Simulation summary

r2SCAN+rVV10//rev-vdW-DF2 run on MoO₂I₂ on the (111) surface of molybdenum (remark: the same calculation in rev-vdW-DF2 missed its lab check; a bond is so stretched that an adsorbate may be little more than its pieces; some starts fell apart, so it may be short-lived) finished: adsorption energy E_ads (negative = bound) = -8.03 eV, formation energy w.r.t. Mo(s) + HI(g) + H₂O(g) + H₂(g) = -8.44 eV